We ran PBEsol on the (100) facet of tetragonal Cu₅Al₂Si (I4/mmm, #139) (9.4 Å thick) and found that its electron work function is 4.59 eV.

When the (100) facet of monoclinic IrCo₇Ni₂ (C2/m, #12) (6.2 Å thick) is calculated with LDA, the electron work function is 4.29 eV.

When the (101) facet of tetragonal Y₈Ti (I4/mmm, #139) (8.8 Å thick) is calculated with HSE06, the electron work function is 2.75 eV.

We ran TM on the (110) facet of cubic PbSe₂ (lead diselenide) (Pa-3, #205) (7.6 Å thick) and found that its electron work function is 4.65 eV.

We ran r2SCAN on the (100) facet of tetragonal TiRh₂Sn (I4/mmm, #139) (8.2 Å thick) and found that its electron work function is 4.31 eV.

When the (100) surface of TiTa2W2Mo4 (C2/m) (12.8 Å film) is calculated with BEEF-vdW, the electron work function is 4.46 eV.

We ran PBEsol on a (111) film of Ir₃Rh (about 9 Å thick, with zirconium in place of the outermost rhodium) and found that its electron work function is 4.73 eV.

We ran r2SCAN+rVV10 on the (001) facet of orthorhombic Y₃AlSe₂ (Immm, #71) (19.0 Å thick) and found that its electron work function is 2.77 eV.

When the (110) facet of tetragonal HfNi₈ (I4/mmm, #139) (10.7 Å thick) is calculated with HSE06 (remark: doubtful), the electron work function is 4.24 eV.

We ran r2SCAN on the (100) facet of orthorhombic ordered Ni₂Ge₀.₅Si₀.₅ (Pmn2₁, #31) (7.5 Å thick) and found that its electron work function is 4.98 eV.

We ran HSE06 on the (0001) facet of hexagonal Co₄Ni₃ (P6₃/m, #176) (7.9 Å thick) and found that its electron work function is 4.58 eV.

When the (110) facet of monoclinic ordered Hf₀.₂Ti₀.₈C (C2/m, #12) (8.8 Å thick) is calculated with rev-vdW-DF2, the electron work function is 4.13 eV.